Calculated properties

PBEsol gives a (0001) surface slab of aluminum (Al) (thickness: approx. 14 Å) (remark: doubtful) a DOS within ~0.2 eV of E_F of 0.432 states/eV per atom.
HSE06 predicts that ScAuZnAl(1 1 0) [#216] (9.1 Å thick layer) has a DOS within ~0.2 eV of E_F of 0.340 states/eV per atom.
HSE06 predicts that MgY3Ir3Zn2(0 1 0) [#38] (12.2 Å thick layer) has a DOS within ~0.2 eV of E_F of 0.322 states/eV per atom.
HSEsol predicts that EuPd3(1 1 1) [#221] (7.1 Å thick layer) (remark: doubtful) has a DOS within ~0.2 eV of E_F of 0.397 states/eV per atom.
HSE06 gives SrMgAu(0 0 1) [#62] (17.8 Å thick layer) a DOS within ~0.2 eV of E_F of 0.392 states/eV per atom.
HSE06 gives RuPt2Al4 [#166] a DOS within ~0.2 eV of E_F of 0.213 states/eV per atom.
PBEsol predicts that Hf3In4(1 1 0) [#127] (14.3 Å thick layer) has a DOS within ~0.2 eV of E_F of 0.812 states/eV per atom.
vdW-DF3-opt2 predicts that MgPt2Al(1 0 0) [#139] (8.2 Å thick layer) has a DOS within ~0.2 eV of E_F of 0.373 states/eV per atom.
HISS predicts that the (110) surface of BaSr4Zn [P4/mmm] (8.5 Å film) (remark: doubtful) has a DOS within ~0.2 eV of E_F of 1.070 states/eV per atom.
PBEsol gives the (110) surface of CaY2Pd [P4/mmm] (7.5 Å film) a DOS within ~0.2 eV of E_F of 1.039 states/eV per atom.
GAM predicts that Ag2CuSnSe4(1 0 0) [#82] (8.8 Å thick layer) has a DOS within ~0.2 eV of E_F of 0.562 states/eV per atom.
PBEsol predicts that Mg2B(11-20) [#164] (7.8 Å thick layer) (remark: doubtful) has a DOS within ~0.2 eV of E_F of 0.361 states/eV per atom.
r²SCAN+rVV10 predicts that Mn2Ga5(1 0 0) [#127] (13.0 Å thick layer) has a DOS within ~0.2 eV of E_F of 0.442 states/eV per atom, a spin polarization near the Fermi level of -17.98 % and a highest spin magnetic moment among all atomic sites of 3.700 Bohr magnetons.
HSE06 predicts that the (0 0 1) facet of iron monoaluminide (FeAl) [#74] (8.2 Å thick layer) (remark: doubtful: the cells may be in different spin or electronic states, so their differences needn't come from the stated change) has a DOS within ~0.2 eV of E_F of 0.214 states/eV per atom, a spin polarization near the Fermi level of 10.13 % and a highest spin magnetic moment among all atomic sites of 3.027 Bohr magnetons.
PBEsol gives Au5CuSn6(11-20) [#162] (11.2 Å thick layer) a DOS within ~0.2 eV of E_F of 0.473 states/eV per atom.
LDA predicts that YNpSb2 [#123] has a DOS within ~0.2 eV of E_F of 2.683 states/eV per atom, a mean Fermi speed of 0.818 10⁵ m/s, a spin polarization near the Fermi level of 93.62 % and a highest spin magnetic moment among all atomic sites of 3.699 Bohr magnetons.
TM gives a (100) surface slab of SrIn2Bi (thickness ≈ 10 Å, indices referred to the ordered cell) (remark: doubtful) a DOS within ~0.2 eV of E_F of 0.504 states/eV per atom.
r2SCAN gives AuBi [P63/mmc] a DOS within ~0.2 eV of E_F of 0.375 states/eV per atom and a mean Fermi speed of 9.929 10⁵ m/s.
HSE06 predicts that HfTiNbSi6(1 1 0) [#44] (4.6 Å thick layer) (remark: doubtful) has a DOS within ~0.2 eV of E_F of 0.353 states/eV per atom.
HSE06 predicts that Ti4RuCoCu2 [P4mm] has a DOS within ~0.2 eV of E_F of 0.479 states/eV per atom, a spin polarization near the Fermi level of 2.67 % and a highest spin magnetic moment among all atomic sites of 1.973 Bohr magnetons.
mBEEF gives an atomically thin sheet of SnMoSe4 [#8] (2-layer) a DOS within ~0.2 eV of E_F of 0.363 states/eV per atom.
BEEF-vdW predicts that BaIrIn2 [#63] has a DOS within ~0.2 eV of E_F of 0.523 states/eV per atom.
r2SCAN predicts that the (100) surface of Ir2Co [C2/m] (9.3 Å film) has a DOS within ~0.2 eV of E_F of 0.998 states/eV per atom, a spin polarization near the Fermi level of -16.48 % and a highest spin magnetic moment among all atomic sites of 2.151 Bohr magnetons.
LDA gives CaY2Cu [#123] a DOS within ~0.2 eV of E_F of 1.312 states/eV per atom and a mean Fermi speed of 2.171 10⁵ m/s.
HSE06 gives the (100) surface of LaPdZnGa2 [I-4m2] (6.5 Å film) a DOS within ~0.2 eV of E_F of 0.519 states/eV per atom.
BEEF-vdW gives Zr6MoAg(1 0 0) [#12] (4.7 Å thick layer) a DOS within ~0.2 eV of E_F of 1.208 states/eV per atom.
TM predicts that a (001) surface slab of TaPd2 (thickness: approx. 12 Å) (remark: doubtful) has a DOS within ~0.2 eV of E_F of 0.750 states/eV per atom.
r2SCAN predicts that TiSiGe [Fdd2] has a DOS within ~0.2 eV of E_F of 0.345 states/eV per atom.
r2SCAN gives ordered Ba0.8Sr0.2Au(1 1 0) [#123] (5.5 Å thick layer) (remark: doubtful) a DOS within ~0.2 eV of E_F of 0.846 states/eV per atom.
HSE06 gives cubic zirconium trialuminide a DOS within ~0.2 eV of E_F of 0.395 states/eV per atom and a mean Fermi speed of 8.168 10⁵ m/s.
PBEsol predicts that WPtCu [#129] has a DOS within ~0.2 eV of E_F of 0.418 states/eV per atom, a G_VRH of 105.6 GPa, a Young's modulus (Voigt–Reuss–Hill average) of 277.5 GPa, an elastic constant C11 of 476.4 GPa, an elastic constant C12 of 138.4 GPa and an elastic constant C13 of 180.6 GPa.
r2SCAN predicts that TiNb2C [#194] has a DOS within ~0.2 eV of E_F of 1.085 states/eV per atom.